Simulation summary

With transition-state theory on PBE0-D3(BJ), we obtain for the gas-phase reaction SiMe3(OMe) + H2O → SiMe3(OH) + MeOH (remark: not checked against measurements; the barrier from the reactants' complex may be much higher) a log10 of the rate per molecule in s⁻¹ at a co-reactant partial pressure of 100 Pa and 200 °C of -11.3, a log10 of the rate per molecule in s⁻¹ at a co-reactant partial pressure of 100 Pa and 300 °C of -9.0 and a log10 of the rate per molecule in s⁻¹ at a co-reactant partial pressure of 100 Pa and 400 °C of -7.4. Calculations on the gas-phase reaction GeCl4 + HF → GeFCl3 + HCl with transition-state theory on ωB97M(2)//PBE0-D3(BJ) (remark: not checked against measurements; the barrier from the reactants' complex may be much higher) yield a log10 of the rate per molecule in s⁻¹ at a co-reactant partial pressure of 100 Pa and 200 °C of -10.0, a log10 of the rate per molecule in s⁻¹ at a co-reactant partial pressure of 100 Pa and 300 °C of -7.7 and a log10 of the rate per molecule in s⁻¹ at a co-reactant partial pressure of 100 Pa and 400 °C of -6.0. Calculations on the gas-phase reaction RhCp(CO)2 + NH3 → Rh(NH2)(CO)2 + CpH with transition-state theory on r2SCAN-D4//PBE0-D3(BJ) (remark: not checked against measurements; the saddle lies below the separated products; the barrier from the reactants' complex may be much higher) yield a log10 of the rate per molecule in s⁻¹ at a co-reactant partial pressure of 100 Pa and 200 °C of -10.7, a log10 of the rate per molecule in s⁻¹ at a co-reactant partial pressure of 100 Pa and 300 °C of -7.7 and a log10 of the rate per molecule in s⁻¹ at a co-reactant partial pressure of 100 Pa and 400 °C of -6.2. With transition-state theory on PBE0-D3(BJ), we obtain for the gas-phase reaction GeEt4 + HF → GeEt3F + C2H6 (remark: not checked against measurements; the barrier from the reactants' complex may be much higher) a log10 of the rate per molecule in s⁻¹ at a co-reactant partial pressure of 100 Pa and 200 °C of -12.1, a log10 of the rate per molecule in s⁻¹ at a co-reactant partial pressure of 100 Pa and 300 °C of -9.4 and a log10 of the rate per molecule in s⁻¹ at a co-reactant partial pressure of 100 Pa and 400 °C of -7.5. With transition-state theory on ωB97M-V//PBE0-D3(BJ), we obtain for the gas-phase reaction Sc(OtBu)3 + H2O → Sc(OH)(OtBu)2 + tBuOH (remark: not checked against measurements; the saddle lies below the separated products; the reactants first form a complex; the barrier from the reactants' complex may be much higher; at the collision or kT/h limit) a log10 of the rate per molecule in s⁻¹ at a co-reactant partial pressure of 100 Pa and 200 °C of 7.0. With transition-state theory on ωB97M(2)//ωB97M-V, we obtain for the gas-phase reaction Pd(hfac)2 + H2 → PdH(hfac) + Hhfac (hfac: hexafluoroacetylacetonato) (remark: not checked against measurements; the saddle lies below the separated products; oxidative addition wasn't searched) a log10 of the rate per molecule in s⁻¹ at a co-reactant partial pressure of 100 Pa and 200 °C of -6.1, a log10 of the rate per molecule in s⁻¹ at a co-reactant partial pressure of 100 Pa and 300 °C of -4.2 and a log10 of the rate per molecule in s⁻¹ at a co-reactant partial pressure of 100 Pa and 400 °C of -2.8. Calculations on the gas-phase reaction ZrBr4 + H2S → ZrBr3(SH) + HBr with transition-state theory on ωB97M(2)//PBE0-D3(BJ) (remark: not checked against measurements; the barrier from the reactants' complex may be much higher) yield a log10 of the rate per molecule in s⁻¹ at a co-reactant partial pressure of 100 Pa and 200 °C of -4.7, a log10 of the rate per molecule in s⁻¹ at a co-reactant partial pressure of 100 Pa and 300 °C of -3.3 and a log10 of the rate per molecule in s⁻¹ at a co-reactant partial pressure of 100 Pa and 400 °C of -2.3. With transition-state theory on r2SCAN-D4//PBE0-D3(BJ), we obtain for the gas-phase reaction W(NMe2)6 + NH3 → W(NH2)(NMe2)5 + HNMe2 (remark: not checked against measurements; the barrier from the reactants' complex may be much higher) a log10 of the rate per molecule in s⁻¹ at a co-reactant partial pressure of 100 Pa and 200 °C of -25.3, a log10 of the rate per molecule in s⁻¹ at a co-reactant partial pressure of 100 Pa and 300 °C of -20.6 and a log10 of the rate per molecule in s⁻¹ at a co-reactant partial pressure of 100 Pa and 400 °C of -17.2. With transition-state theory on CCSD(T)//PBE0-D3(BJ), we obtain for the gas-phase reaction TiBr4 + SiH4 → TiHBr3 + SiH3Br (remark: not checked against measurements) a log10 of the rate per molecule in s⁻¹ at a co-reactant partial pressure of 100 Pa and 200 °C of -10.2, a log10 of the rate per molecule in s⁻¹ at a co-reactant partial pressure of 100 Pa and 300 °C of -7.8 and a log10 of the rate per molecule in s⁻¹ at a co-reactant partial pressure of 100 Pa and 400 °C of -6.1. With transition-state theory on ωB97M(2)//PBE0-D3(BJ), we obtain for the gas-phase reaction Ti(NEt2)4 + H2O → Ti(NEt2)3(OH) + HNEt2 (remark: not checked against measurements; the barrier from the reactants' complex may be much higher) a log10 of the rate per molecule in s⁻¹ at a co-reactant partial pressure of 100 Pa and 200 °C of 0.3, a log10 of the rate per molecule in s⁻¹ at a co-reactant partial pressure of 100 Pa and 300 °C of 0.5 and a log10 of the rate per molecule in s⁻¹ at a co-reactant partial pressure of 100 Pa and 400 °C of 0.6. Calculations on the gas-phase reaction In(OEt)3 + NH3 → In(NH2)(OEt)2 + EtOH with transition-state theory on PBE0-D3(BJ) (remark: not checked against measurements; the saddle lies below the separated products; the reactants first form a complex; the barrier from the reactants' complex may be much higher) yield a log10 of the rate per molecule in s⁻¹ at a co-reactant partial pressure of 100 Pa and 200 °C of 6.6, a log10 of the rate per molecule in s⁻¹ at a co-reactant partial pressure of 100 Pa and 300 °C of 5.9 and a log10 of the rate per molecule in s⁻¹ at a co-reactant partial pressure of 100 Pa and 400 °C of 5.3. Calculations on the gas-phase reaction Sc(MeCp)3 + NH3 → Sc(MeCp)2(NH2) + MeCpH with transition-state theory on ωB97M-V//PBE0-D3(BJ) (remark: not checked against measurements; the barrier from the reactants' complex may be much higher) yield a log10 of the rate per molecule in s⁻¹ at a co-reactant partial pressure of 100 Pa and 200 °C of -0.5, a log10 of the rate per molecule in s⁻¹ at a co-reactant partial pressure of 100 Pa and 300 °C of 0.0 and a log10 of the rate per molecule in s⁻¹ at a co-reactant partial pressure of 100 Pa and 400 °C of 0.4. With transition-state theory on PBE0-D3(BJ), we obtain for the gas-phase reaction Ge(OMe)4 + HF → GeF(OMe)3 + MeOH (remark: not checked against measurements; the barrier from the reactants' complex may be much higher) a log10 of the rate per molecule in s⁻¹ at a co-reactant partial pressure of 100 Pa and 200 °C of 0.0, a log10 of the rate per molecule in s⁻¹ at a co-reactant partial pressure of 100 Pa and 300 °C of 0.5 and a log10 of the rate per molecule in s⁻¹ at a co-reactant partial pressure of 100 Pa and 400 °C of 0.8. With transition-state theory on PBE0-D3(BJ), we obtain for the gas-phase reaction ZrCp2Cl2 + H2O → ZrCpCl2(OH) + CpH (remark: not checked against measurements; the barrier from the reactants' complex may be much higher) a log10 of the rate per molecule in s⁻¹ at a co-reactant partial pressure of 100 Pa and 200 °C of -7.0, a log10 of the rate per molecule in s⁻¹ at a co-reactant partial pressure of 100 Pa and 300 °C of -5.3 and a log10 of the rate per molecule in s⁻¹ at a co-reactant partial pressure of 100 Pa and 400 °C of -4.1. With transition-state theory on PBE0-D3(BJ), we obtain for the gas-phase reaction Ir(iPr-amd)(cod) + NH3 → Ir(NH2)(cod) + HiPr-amd (cod: 1,5-cyclooctadiene, iPr-amd: N,N'-diisopropylacetamidinato) (remark: not checked against measurements; the saddle lies below the separated products; a species has a lower, rearranged form; the barrier from the reactants' complex may be much higher) a log10 of the rate per molecule in s⁻¹ at a co-reactant partial pressure of 100 Pa and 200 °C of -6.5, a log10 of the rate per molecule in s⁻¹ at a co-reactant partial pressure of 100 Pa and 300 °C of -3.5 and a log10 of the rate per molecule in s⁻¹ at a co-reactant partial pressure of 100 Pa and 400 °C of -1.5. Calculations on the gas-phase reaction CrCp2 + HF → CrCpF + CpH with transition-state theory on PBE0-D3(BJ) (remark: not checked against measurements; a ground state's spin is unsure; the products need a change of spin; the barrier from the reactants' complex may be much higher) yield a log10 of the rate per molecule in s⁻¹ at a co-reactant partial pressure of 100 Pa and 200 °C of -7.3, a log10 of the rate per molecule in s⁻¹ at a co-reactant partial pressure of 100 Pa and 300 °C of -5.5 and a log10 of the rate per molecule in s⁻¹ at a co-reactant partial pressure of 100 Pa and 400 °C of -4.2. Calculations on the gas-phase reaction Te(tBu)2 + H2O → Te(tBu)(OH) + isobutane with transition-state theory on r2SCAN-D4//PBE0-D3(BJ) (remark: not checked against measurements; the barrier from the reactants' complex may be much higher) yield a log10 of the rate per molecule in s⁻¹ at a co-reactant partial pressure of 100 Pa and 200 °C of -19.9, a log10 of the rate per molecule in s⁻¹ at a co-reactant partial pressure of 100 Pa and 300 °C of -15.9 and a log10 of the rate per molecule in s⁻¹ at a co-reactant partial pressure of 100 Pa and 400 °C of -13.1. Calculations on the gas-phase reaction Zn(NEt2)2 + H2O → Zn(NEt2)(OH) + HNEt2 with transition-state theory on r2SCAN-D4//PBE0-D3(BJ) (remark: not checked against measurements; the saddle lies below the separated products; the reactants first form a complex; the barrier from the reactants' complex may be much higher) yield a log10 of the rate per molecule in s⁻¹ at a co-reactant partial pressure of 100 Pa and 200 °C of 5.6, a log10 of the rate per molecule in s⁻¹ at a co-reactant partial pressure of 100 Pa and 300 °C of 5.1 and a log10 of the rate per molecule in s⁻¹ at a co-reactant partial pressure of 100 Pa and 400 °C of 4.8. Calculations on the gas-phase reaction TiF4 + SiH4 → TiHF3 + SiH3F with transition-state theory on CCSD(T)//PBE0-D3(BJ) (remark: not checked against measurements) yield a log10 of the rate per molecule in s⁻¹ at a co-reactant partial pressure of 100 Pa and 200 °C of -8.2, a log10 of the rate per molecule in s⁻¹ at a co-reactant partial pressure of 100 Pa and 300 °C of -6.1 and a log10 of the rate per molecule in s⁻¹ at a co-reactant partial pressure of 100 Pa and 400 °C of -4.7. Calculations on the gas-phase reaction B(OEt)3 + H2S → B(OEt)2(SH) + EtOH with transition-state theory on CCSD(T)//PBE0-D3(BJ) (remark: not checked against measurements; the barrier from the reactants' complex may be much higher) yield a log10 of the rate per molecule in s⁻¹ at a co-reactant partial pressure of 100 Pa and 200 °C of -11.1, a log10 of the rate per molecule in s⁻¹ at a co-reactant partial pressure of 100 Pa and 300 °C of -8.7 and a log10 of the rate per molecule in s⁻¹ at a co-reactant partial pressure of 100 Pa and 400 °C of -7.0. With transition-state theory on r2SCAN-D4//PBE0-D3(BJ), we obtain for the gas-phase reaction BBr3 + HF → BFBr2 + HBr (remark: not checked against measurements; the barrier from the reactants' complex may be much higher) a log10 of the rate per molecule in s⁻¹ at a co-reactant partial pressure of 100 Pa and 200 °C of -1.5, a log10 of the rate per molecule in s⁻¹ at a co-reactant partial pressure of 100 Pa and 300 °C of -0.7 and a log10 of the rate per molecule in s⁻¹ at a co-reactant partial pressure of 100 Pa and 400 °C of -0.1. With transition-state theory on PBE0-D3(BJ), we obtain for the gas-phase reaction VCp2 + H2O → VCp(OH) + CpH (remark: not checked against measurements; the saddle lies below the separated products; the barrier from the reactants' complex may be much higher) a log10 of the rate per molecule in s⁻¹ at a co-reactant partial pressure of 100 Pa and 200 °C of -7.6, a log10 of the rate per molecule in s⁻¹ at a co-reactant partial pressure of 100 Pa and 300 °C of -5.6 and a log10 of the rate per molecule in s⁻¹ at a co-reactant partial pressure of 100 Pa and 400 °C of -4.2. With transition-state theory on CCSD(T)//PBE0-D3(BJ), we obtain for the gas-phase reaction SiH3(NEt2) + H2O → SiH2(NEt2)(OH) + H2 (remark: not checked against measurements; the barrier from the reactants' complex may be much higher) a log10 of the rate per molecule in s⁻¹ at a co-reactant partial pressure of 100 Pa and 200 °C of -13.1, a log10 of the rate per molecule in s⁻¹ at a co-reactant partial pressure of 100 Pa and 300 °C of -10.5 and a log10 of the rate per molecule in s⁻¹ at a co-reactant partial pressure of 100 Pa and 400 °C of -8.7. With transition-state theory on r2SCAN-D4//PBE0-D3(BJ), we obtain for the gas-phase reaction BiPh3 + HF → BiPh2F + C6H6 (remark: not checked against measurements; the barrier from the reactants' complex may be much higher) a log10 of the rate per molecule in s⁻¹ at a co-reactant partial pressure of 100 Pa and 200 °C of -2.8, a log10 of the rate per molecule in s⁻¹ at a co-reactant partial pressure of 100 Pa and 300 °C of -1.8 and a log10 of the rate per molecule in s⁻¹ at a co-reactant partial pressure of 100 Pa and 400 °C of -1.2. Calculations on the gas-phase reaction WOCl4 + H2O → WOCl3(OH) + HCl with transition-state theory on r2SCAN-D4//PBE0-D3(BJ) (remark: not checked against measurements; the barrier from the reactants' complex may be much higher) yield a log10 of the rate per molecule in s⁻¹ at a co-reactant partial pressure of 100 Pa and 200 °C of 1.6, a log10 of the rate per molecule in s⁻¹ at a co-reactant partial pressure of 100 Pa and 300 °C of 1.8 and a log10 of the rate per molecule in s⁻¹ at a co-reactant partial pressure of 100 Pa and 400 °C of 2.0. With transition-state theory on r2SCAN-D4//PBE0-D3(BJ), we obtain for the gas-phase reaction NbMe5 + H2O → NbMe4(OH) + CH4 (remark: not checked against measurements; the barrier from the reactants' complex may be much higher) a log10 of the rate per molecule in s⁻¹ at a co-reactant partial pressure of 100 Pa and 200 °C of 1.0, a log10 of the rate per molecule in s⁻¹ at a co-reactant partial pressure of 100 Pa and 300 °C of 1.2 and a log10 of the rate per molecule in s⁻¹ at a co-reactant partial pressure of 100 Pa and 400 °C of 1.4. Calculations on the gas-phase reaction WO2F2 + H2 → WO2HF + HF with transition-state theory on ωB97M-V//PBE0-D3(BJ) (remark: not checked against measurements) yield a log10 of the rate per molecule in s⁻¹ at a co-reactant partial pressure of 100 Pa and 200 °C of -11.5, a log10 of the rate per molecule in s⁻¹ at a co-reactant partial pressure of 100 Pa and 300 °C of -8.8 and a log10 of the rate per molecule in s⁻¹ at a co-reactant partial pressure of 100 Pa and 400 °C of -6.9. With transition-state theory on r2SCAN-D4//PBE0-D3(BJ), we obtain for the gas-phase reaction Ni(MeCp)2 + HF → Ni(MeCp)F + MeCpH (remark: not checked against measurements; the saddle lies below the separated products; the barrier from the reactants' complex may be much higher) a log10 of the rate per molecule in s⁻¹ at a co-reactant partial pressure of 100 Pa and 200 °C of -1.4, a log10 of the rate per molecule in s⁻¹ at a co-reactant partial pressure of 100 Pa and 300 °C of -0.7 and a log10 of the rate per molecule in s⁻¹ at a co-reactant partial pressure of 100 Pa and 400 °C of -0.1. Calculations on the gas-phase reaction Rh(MeCp)(cod) + NH3 → Rh(NH2)(cod) + MeCpH (cod: 1,5-cyclooctadiene) with transition-state theory on PBE0-D3(BJ) (remark: not checked against measurements; the saddle lies below the separated products; the barrier from the reactants' complex may be much higher) yield a log10 of the rate per molecule in s⁻¹ at a co-reactant partial pressure of 100 Pa and 200 °C of -13.7, a log10 of the rate per molecule in s⁻¹ at a co-reactant partial pressure of 100 Pa and 300 °C of -10.9 and a log10 of the rate per molecule in s⁻¹ at a co-reactant partial pressure of 100 Pa and 400 °C of -9.0. Calculations on the gas-phase reaction Ga(NEtMe)3 + HF → GaF(NEtMe)2 + HNEtMe with transition-state theory on ωB97M-V//PBE0-D3(BJ) (remark: not checked against measurements; the reactants first form a complex; the barrier from the reactants' complex may be much higher) yield a log10 of the rate per molecule in s⁻¹ at a co-reactant partial pressure of 100 Pa and 300 °C of 6.4 and a log10 of the rate per molecule in s⁻¹ at a co-reactant partial pressure of 100 Pa and 400 °C of 5.7. With transition-state theory on PBE0-D3(BJ), we obtain for the gas-phase reaction Sn(Me-amd)2 + H2O → Sn(OH)(Me-amd) + HMe-amd (Me-amd: N,N'-dimethylacetamidinato) (remark: not checked against measurements; the saddle lies below the separated products; the reactants first form a complex; the barrier from the reactants' complex may be much higher) a log10 of the rate per molecule in s⁻¹ at a co-reactant partial pressure of 100 Pa and 200 °C of 4.0, a log10 of the rate per molecule in s⁻¹ at a co-reactant partial pressure of 100 Pa and 300 °C of 3.6 and a log10 of the rate per molecule in s⁻¹ at a co-reactant partial pressure of 100 Pa and 400 °C of 3.3. With transition-state theory on r2SCAN-D4//PBE0-D3(BJ), we obtain for the gas-phase reaction MgCp2 + NH3 → MgCp(NH2) + CpH (remark: not checked against measurements; the saddle lies below the separated products; the barrier from the reactants' complex may be much higher) a log10 of the rate per molecule in s⁻¹ at a co-reactant partial pressure of 100 Pa and 200 °C of -4.8, a log10 of the rate per molecule in s⁻¹ at a co-reactant partial pressure of 100 Pa and 300 °C of -3.4 and a log10 of the rate per molecule in s⁻¹ at a co-reactant partial pressure of 100 Pa and 400 °C of -2.3.